Simulation summary

r2SCAN+rVV10 gives MgGeSe3 in P21/m (remark: has imaginary modes; without LO-TO splitting) a highest-frequency Γ mode without LO–TO splitting of 332 1/cm.